At the HISS level, GaZr in Cmcm (with the lattice vectors of ZrSi) shows an average DOS within approximately ±0.2 eV of the Fermi level of 0.396 states/eV per atom and a mean Fermi velocity ⟨v_F⟩ of 6.023 10⁵ m/s. At the HSE06 level, MnAl in Pm-3m (-0.5% biaxial strain in the (110) plane) shows an average DOS within approximately ±0.2 eV of the Fermi level of 0.296 states/eV per atom, a spin polarisation of the electronic states near the Fermi level of -43.09 % and a maximum site-projected spin moment of 3.720 Bohr magnetons. Experimentally, unstrained MnAl (τ, P4/mmm) has an ordered moment of 1.94 μB (for Mn). According to PBEsol, MoNi5 in P-62m (at 15 GPa) has an average DOS within approximately ±0.2 eV of the Fermi level of 1.072 states/eV per atom. According to LDA+SOC, NiPt2Rh3 in C2/m has an average DOS within approximately ±0.2 eV of the Fermi level of 1.805 states/eV per atom, a maximum site-projected spin moment of 0.200 Bohr magnetons and a magnitude of the largest atomic orbital magnetic moment of 0.012 Bohr magnetons.